{"compound": "Ba24ThZr2RuO32", "space_group": "P4/mmm", "method": "DFT-r2SCAN", "maximum on-site magnetic moment [μ_B]": 2.13, "magnetisation μ_0M [T]": 0.04}
{"compound": "Ca7BeMn8Te8O48", "space_group": "P1", "method": "r²SCAN+U", "remark": "the magnetic order is undecided", "maximum on-site magnetic moment [μ_B]": 3.40, "magnetisation μ_0M [T]": 0.16, "energy gain of the FM state over the most stable alternative spin configuration [meV per magnetic atom]": 0.0}